fluorinated monoclinic HfO2(-111), with 18.3 F per nm², one impact of a neutral 25 eV Ne atom, incident along the normal, aimed at a point 0.1 Å from the highest Hf atom, on a line that passes 0.54 Å from F 1.8 Å above the top and 0.10 Å from Hf at the top, slab at 0 K
functional: r2SCAN molecular dynamics
remark: one trajectory, not a mean
highest single-atom fluorine recoil energy in the target: 14.50 eV